First-principles data

crystal, symmetry, system, functional, remark, E_f [eV]
TaWCr2, P4/mmm, "neutral N interstitial, 32-atom cell, from the pure elements", GGA-PBEsol, -, -1.16
W3Mo13, Amm2, "point defect V_Mo^0 (site 2 of 7), molybdenum-rich, 32 atoms/cell", r²SCAN, doubtful, 3.17
NiCu3, C2/m, "point defect O_i^0, nickel-rich, 32 atoms/cell", HSE, doubtful: it includes the strain energy of another functional's geometry, 0.54
KHTeOF4, P21, "point defect V_F^0 (site 3 of 4), 32-atom simulation cell, with respect to the elemental phases", TM, doubtful: it includes the strain energy of another functional's geometry, 4.56
In3BN4, P-43m, "point defect V_B^0, 64-atom simulation cell, with respect to the elemental phases", GGA-PBEsol, -, 6.25
TiPt2S2Se4, P-3m1, "point defect V_S^0, 36-atom simulation cell, with respect to the elemental phases", rVV10, -, 2.37
RuCo3Ge3Si, R3, "point defect Ge_Ru^0, 32-atom simulation cell, with respect to the elemental phases", GGA-PBEsol, -, 2.91
SrLa2Rh9, R-3m, "neutral Rh vacancy (site 3 of 3), 36-atom cell, from the pure elements", GGA-PBEsol, -, 1.70
Zr2TiIn, P4/mmm, "neutral In vacancy, 32-atom cell, from the pure elements", r2SCAN+SOC, doubtful: it includes the strain energy of another functional's geometry, 3.74
Ti2MoBi, P4/mmm, "neutral Bi vacancy, 32-atom cell, from the pure elements", GGA-PBEsol, -, 1.19
Mg15Si, P-6m2, "point defect N_i^0, silicon-rich, 48 atoms/cell", r²SCAN, -, -1.51
Mg9In2Al, P4/mmm, "point defect Al_i^0, 48-atom simulation cell, with respect to the elemental phases", HSE, doubtful: it includes the strain energy of another functional's geometry, 1.50